Computed values

Calculations on In3NPAs [P3m1, No. 156] with PBEsol yield a D(E) averaged from about 0.2 eV below to about 0.2 eV above E_F of 0.123 states/eV per atom.